Computed values

PBEsol ΔSCF on HSE06 geometries run on atomistic model 2 of SiO2 on the (001) surface of silicon, Si atom (bonded to 3 Si at 2.28 to 2.35 Å; 0.0 Å from the defect's centre; 1.2 Å into the Si from the interface) at a Si dangling bond (backed by three Si, a centre of the Pb family) (charge -1; 1.2 Å into the Si from the interface) in a stack (remark: atoms' shifts narrowly missed their lab check; one small model of the interface; the frozen core made Si's shifts 12% too large in test molecules) finished: Si 2p chemical shift relative to the same atom in the absence of the defect = -1.27 eV, Si 2p initial-state shift referenced to the same atom without the defect = -0.93 eV, screening part of the defect-induced Si 2p core-level shift (same atom, with vs. without the defect) = -0.34 eV
HSE06 ΔSCF on r2SCAN geometries run on diamond cubic Si in Fd-3m, Zn on Si's site next to interstitial Li, charge -1, atom: Si with 3 Si at 2.34 to 2.37 Å, 1 Zn at 2.40 Å and 1 Li at 2.63 Å, 2.4 Å from the defect (remark: such values missed their lab check; one k-point can split like atoms by about 0.3 eV; the frozen core may make Si's shifts 10 to 20% too large) finished: Si 2p core-level shift relative to the perfect crystal = -0.86 eV